DFT results

Compound  Symmetry  Case  Method  Remark  Result
TaNb$_2$WO$_8$ (010)  Cmm2, no. 35  3.5-Å-thick slab  r²SCAN  doubtful  average DOS within approximately ±0.2 eV of the Fermi level 0.410 states/eV per atom
MgHg2  I4/mmm  -  PBE  -  average DOS within approximately ±0.2 eV of the Fermi level 0.275 states/eV per atom; avg. Fermi velocity v$_F$ 10.28 10⁵ m/s
B2 ruthenium aluminide (110)  -  8.5-Å-thick slab  PBEsol  -  average DOS within approximately ±0.2 eV of the Fermi level 0.885 states/eV per atom
TaNbC$_2$ (11$\bar{2}$0)  P$\bar{6}$m2, no. 187  6.1-Å-thick slab  PBEsol  -  average DOS within approximately ±0.2 eV of the Fermi level 0.413 states/eV per atom
SnBi  -  slab model of the (001) surface, thickness ≈ 10 Å, Zn substituted for the outermost Sn  PBE+D3(BJ)  doubtful  average DOS within approximately ±0.2 eV of the Fermi level 0.563 states/eV per atom
Hf$_2$TiC$_3$ (001)  Immm, no. 71  14.3-Å-thick slab  PBE  -  average DOS within approximately ±0.2 eV of the Fermi level 0.268 states/eV per atom
Mn3Ir  P63/mmc  (0001) surface, 4.0 Å film  PBE  doubtful  average DOS within approximately ±0.2 eV of the Fermi level 1.203 states/eV per atom
PdAu  R-3m  -  PBE  doubtful  average DOS within approximately ±0.2 eV of the Fermi level 0.655 states/eV per atom
Ni$_3$Sn$_2$Sb$_2$  C2/m, no. 12  -  r²SCAN  -  average DOS within approximately ±0.2 eV of the Fermi level 0.411 states/eV per atom
Ni$_2$Cu$_3$ (001)  Immm, no. 71  18.6-Å-thick slab  revPBE  doubtful  average DOS within approximately ±0.2 eV of the Fermi level 0.826 states/eV per atom
Al  Fm-3m  -  PBEsol  -  average DOS within approximately ±0.2 eV of the Fermi level 0.384 states/eV per atom; avg. Fermi velocity v$_F$ 14.92 10⁵ m/s
MoSi2-type Ti2Zn  I4/mmm  (110) surface, 4.3 Å film  PBE  -  average DOS within approximately ±0.2 eV of the Fermi level 1.942 states/eV per atom
TaWSe$_4$  Pmmn, no. 59  freestanding sheet, 2L  PBE+D3(BJ)  -  average DOS within approximately ±0.2 eV of the Fermi level 0.541 states/eV per atom
anatase IrO2  I41/amd  -  PBEsol  -  average DOS within approximately ±0.2 eV of the Fermi level 0.599 states/eV per atom
TiNbO$_4$ (100)  I$\bar{4}$m2, no. 119  5.9-Å-thick slab  WC  -  average DOS within approximately ±0.2 eV of the Fermi level 0.391 states/eV per atom; spin polarization near the Fermi level 17.44 %; maximum local spin moment 0.247 μ_B
Pd$_2$In$_3$ (0001)  P$\bar{3}$m1, no. 164  11.3-Å-thick slab  PBE  -  average DOS within approximately ±0.2 eV of the Fermi level 0.527 states/eV per atom
HfTiSi$_4$  F222, no. 22  -  PBE  -  average DOS within approximately ±0.2 eV of the Fermi level 0.342 states/eV per atom
rutile WO2  P42/mnm  (100) surface, 7.5 Å film  PBE  -  average DOS within approximately ±0.2 eV of the Fermi level 0.369 states/eV per atom
Zr$_3$TiN$_2$ (010)  Amm2, no. 38  3.8-Å-thick slab  PBE  -  average DOS within approximately ±0.2 eV of the Fermi level 0.915 states/eV per atom
CoCuGe2  Pmn21  -  r²SCAN  -  average DOS within approximately ±0.2 eV of the Fermi level 0.395 states/eV per atom
AgCu2Sn  Ama2  (100) surface, 4.4 Å film  PBEsol+D3(BJ)  -  average DOS within approximately ±0.2 eV of the Fermi level 0.448 states/eV per atom
VAu$_4$ (110)  I4/m, no. 87  4.5-Å-thick slab  PBEsol  -  average DOS within approximately ±0.2 eV of the Fermi level 0.885 states/eV per atom; spin polarization near the Fermi level 66.47 %; maximum local spin moment 1.898 μ_B
HfSnSe$_4$  P2/m, no. 10  freestanding sheet, 1 layer thick  PBE  doubtful: the average over energy may be far from the value at the Fermi level itself, and can even change the other way  average DOS within approximately ±0.2 eV of the Fermi level 0.207 states/eV per atom
WGeSi  -  slab model of the (010) surface, film thickness ca. 8 Å, Miller indices {001} referred to the underlying tetragonal lattice  LDA  -  average DOS within approximately ±0.2 eV of the Fermi level 0.590 states/eV per atom
Mo$_2$Re (100)  Fmmm, no. 69  4.7-Å-thick slab  r²SCAN  -  average DOS within approximately ±0.2 eV of the Fermi level 1.221 states/eV per atom
PtPdS$_4$  P2/m, no. 10  -  PBE+D3(BJ)  -  average DOS within approximately ±0.2 eV of the Fermi level 0.226 states/eV per atom
BaAu2  P6/mmm  (11-20) surface, 12.0 Å film  PBE+D3(BJ)  doubtful  average DOS within approximately ±0.2 eV of the Fermi level 0.270 states/eV per atom
body-centered cubic gold (110)  -  6.9-Å-thick slab  LDA  doubtful  average DOS within approximately ±0.2 eV of the Fermi level 0.302 states/eV per atom
Ag$_3$Al$_4$ (11$\bar{2}$0)  R3m, no. 160  5.8-Å-thick slab  PBEsol  -  average DOS within approximately ±0.2 eV of the Fermi level 0.463 states/eV per atom
TiSi  -  (010) film, about 8 Å thick, with Hf for the outermost Ti  PBEsol  -  average DOS within approximately ±0.2 eV of the Fermi level 0.654 states/eV per atom
LaIn$_3$ (111)  Pm$\bar{3}$m, no. 221  10.8-Å-thick slab  PBE  -  average DOS within approximately ±0.2 eV of the Fermi level 0.554 states/eV per atom
Hf$_4$PdCd  C2/m, no. 12  -  PBE  -  average DOS within approximately ±0.2 eV of the Fermi level 0.515 states/eV per atom